Compound	Symmetry	Case	Theory	Remark	Result
P4SO6	P21/c, monoclinic	-	PBEsol+D3(BJ)	-	m_h* (harmonic average over directions) 1.068 mₑ
Kr	Im-3m, cubic	at 2 GPa	r2SCAN+D3(BJ)	doubtful	m_h* (harmonic average over directions) 1.369 mₑ
Cd4MgS3Te2	Cm, monoclinic	-	DFT-r2SCAN	doubtful	m_h* (harmonic average over directions) 0.370 mₑ
PO2	P21/c	-	DFT (LDA)	-	m_h* (harmonic average over directions) 1.762 mₑ
GeS2	P42/nmc, tetragonal	-	PBEsol+D3(BJ)	doubtful: it relaxed to a cell whose proportions differ from the given one's by over 8%	m_h* (harmonic average over directions) 1.172 mₑ
C8H4N2S2	P21/c, monoclinic	at 1.5 GPa	rVV10	-	m_h* (harmonic average over directions) 2.197 mₑ
Ca2MnSbO6	C2/m, monoclinic	+3.6% shear strain between [001] and [010]	r2SCAN+rVV10	not the ground state	m_h* (harmonic average over directions) 1.389 mₑ; maximum local spin moment 3.398 μ_B; E_strained − E_unstrained 3.825 meV atom⁻¹; shear stress 2.908 GPa
CsRbLi2Cd2Te4	C222, orthorhombic	-	DFT-PBEsol	-	m_h* (harmonic average over directions) 0.395 mₑ; G_H 11.67 GPa; E_Hill 29.40 GPa; ν_H 0.260; polycrystalline longitudinal sound velocity 2.674 km s⁻¹
CsRbNiC2	P-6m2, hexagonal	-	DFT-r2SCAN	doubtful	m_h* (harmonic average over directions) 0.726 mₑ
In2GaP2As	Cm, monoclinic	-	DFT-r2SCAN	-	m_h* (harmonic average over directions) 0.148 mₑ; G_H 37.94 GPa; E_Hill 96.26 GPa; ν_H 0.269; Vickers hardness (empirical model) 5.729 GPa
In4SnS4	Pa-3, cubic	on the lattice of In4SnSe4	DFT-r2SCAN	-	m_h* (harmonic average over directions) 0.526 mₑ
Bi2GaS4I	C2/m, monoclinic	on the lattice of Bi2InS4I	DFT-PBEsol	-	m_h* (harmonic average over directions) 0.816 mₑ
YF3	Pmmn, orthorhombic	-	DFT-PBEsol	doubtful	m_h* (harmonic average over directions) 1.789 mₑ
Cd5BeS3Te3	Cm, monoclinic	-3.6% biaxial strain in the (001) plane	LAK	-	m_h* (harmonic average over directions) 0.400 mₑ
GaSbO4	C2/m, monoclinic	+0.75% shear strain between [010] and [001]	DFT-r2SCAN	doubtful	m_h* (harmonic average over directions) 6.334 mₑ
monoclinic HfO2	P21/c	-2.25% biaxial strain in the (001) plane	DFT-PBEsol	doubtful	m_h* (harmonic average over directions) 3.461 mₑ; E_strained − E_unstrained 16.51 meV atom⁻¹
C5RuSe5	C2/c, monoclinic	at 4 GPa	BEEF-vdW	-	m_h* (harmonic average over directions) 0.956 mₑ
NaCuBi2O2S2	P-4m2, tetragonal	-	WC	-	m_h* (harmonic average over directions) 0.833 mₑ
C2F6Hg2O6Se2	P-1, triclinic	at 1.5 GPa	rVV10	doubtful	m_h* (harmonic average over directions) 4.014 mₑ
Ba2UPbO6	Fm-3m, cubic	-	PBEsol+U	-	m_h* (harmonic average over directions) 2.089 mₑ
C10H8I2N2Pt	C2/c, monoclinic	at 6 GPa	r2SCAN+D3(BJ)	-	m_h* (harmonic average over directions) 1.855 mₑ
C4H3Cl2NS	P21/c	at 6 GPa	DFT (LDA)	-	m_h* (harmonic average over directions) 1.525 mₑ
PbTiAs2O8	C2/m, monoclinic	-	DFT-PBEsol	-	m_h* (harmonic average over directions) 0.975 mₑ
OsP4	C2221, orthorhombic	-	TASK	-	m_h* (harmonic average over directions) 0.344 mₑ